DFT results

Calculations on NH2NH on PF3-precovered Mo(110) (3.6 PF3/nm²) (surface cell area 1.12 nm²) with rev-vdW-DF2 yield a shortest interfacial N–Mo bond, adsorbate N to surface Mo of 2.16 Å, an intramolecular N–H bond length of the adsorbed species of 1.03 Å and a N–N bond length in the adsorbate of 1.46 Å.